Computed values

| Crystal | Symmetry | Functional | DOS within ~0.2 eV of E<sub>F</sub> [states/eV per atom] |
|---|---|---|---|
| CaPd<sub>2</sub>Ga<sub>3</sub> | P6/mmm, No. 191 | HSE06 | 0.384 |